First-principles data

Au on the Si site in alpha-quartz silica (charge -2, spin 1/2, about C1 symmetry, nucleus: O with 1 Si at 1.56 Å and 1 Au at 2.22 Å, 2.22 Å from the atom with the most spin) was studied in PBEsol on HSE06 geometries (remark: the sign means little, as η is near 1), where its quadrupolar coupling constant χ of oxygen-17 equals -4.00 MHz.

Within r2SCAN, a defect pair of Al on the Zn site and Al on the Ga site in IGZO (InGaZnO$_{4}$) (space group P2/m) (Ga and Zn ordered in rows, charge +1, atom: Al with 5 O at 1.82 to 2.06 Å, part of the defect) is found to have a ground-state Bader charge of Al of 2.50 e.

the (010) 180° domain wall in orthorhombic Pca21 Hf$_{0.75}$Zr$_{0.25}$O$_{2}$ (with the tetragonal pattern reversed and the polar layers in register, which is locally Pbca, cations ordered with one Zr in each 12-atom cell) was studied in r2SCAN+rVV10 (remark: not checked against measurements), where its domain-wall energy equals -34.4 mJ/m², its barrier per unit wall area for the whole wall to advance one step, oxygen through the cation plane equals 238.8 mJ/m², its field that removes the barrier for the whole wall to move at 0 K (with oxygen crossing the cation plane) equals 13 MV/cm, its change in polarization across the wall, with oxygen crossing the cation plane equals 135.1 μC/cm2 and its interfacial expansion normal to the DW equals -3 pm.

The band of the rock of SiH2 bonded to Cl and Ge (one mode per cell) at the reacting site after the step SiH2Cl2(g) → SiH2Cl* + Cl* (at neighbouring atoms of two dimers in one row (bare Ge and bare Ge)) on Si(001)-2×1 with all other surface sites capped by H (2.4 nm² cell) was studied in rev-vdW-DF2 (remark: not checked against measurements; the product may have lower forms), where its per-cell infrared absorption intensity for light polarized normal to the surface equals 2.1 km/mol.